* Zr3SnO8 in P-43m, T = 600 K: r²SCAN frequency ω at which the normalized cumulative κ_L of 100 nm grains reaches 50% 143 cm^-1, frequency ω at which the normalized cumulative κ_L of 100 nm grains reaches 90% 358 cm^-1
* Ge in P43212, hole carriers: r²SCAN with spin–orbit coupling (remark: The undoped crystal's own electrons and holes change the coefficient by 10 μV/K or more up to 10¹⁸ per cm³ at 600 K and up to 10¹⁹ at 900 K, and the second set's often at heavier doping and lower temperature too. Those values hang on the gap, and on giving electrons and holes the same relaxation time. r2SCAN usually makes a gap too narrow. HSE06 gives these bands a gap of 0.93 eV) (PF/τ)_max (300 K) 21 ×10¹⁰ W/(m K² s), (PF/τ)_max (600 K) 56 ×10¹⁰ W/(m K² s), (PF/τ)_max (900 K) 86 ×10¹⁰ W/(m K² s)
* SrCaTe2 in R-3m: r²SCAN+rVV10 and r²SCAN band center of the strongest IR absorption 153 cm^-1, infrared intensity I_IR of the strongest IR-active phonon 494 km/mol, total integrated IR intensity 844 km/mol, maximum polar LO phonon wavenumber 217 cm^-1
* PtAsP in P213: r²SCAN optical dielectric constant 19.8, lattice contribution to the static dielectric constant 3.25, refractive index (RI) 4.45, Δn 0.000, reflectance in the transparent region below the gap 0.401, electronic polarizability α_e 10.4 Å³ per formula unit
* AgCr3O8 in C2/m, T = 300 K: r²SCAN+U phonon frequency at which cumulative κ_lat reaches 50% of the total 67 cm^-1, phonon frequency at which cumulative κ_lat reaches 90% of the total 276 cm^-1
* K3PdH5 in P4/mbm: r²SCAN one-dimensional rms displacement of K atoms at 0 K 0.070 Å, one-dimensional rms displacement of Pd atoms at 0 K 0.048 Å, one-dimensional rms displacement of H atoms at 0 K 0.167 Å
* γ-P3N5: r²SCAN shortest P–N distance 1.57 Å
* AgCrZrS4 in P2/m: r²SCAN root-mean-square displacement of silver atoms along a at 298 K 0.169 Å, square root of the b-axis mean-square displacement of Ag at 298 K 0.219 Å, Ag c-axis RMS displacement at 298 K 0.108 Å, root-mean-square displacement of chromium atoms along a at 298 K 0.085 Å, square root of the b-axis mean-square displacement of Cr at 298 K 0.081 Å, Cr c-axis RMS displacement at 298 K 0.090 Å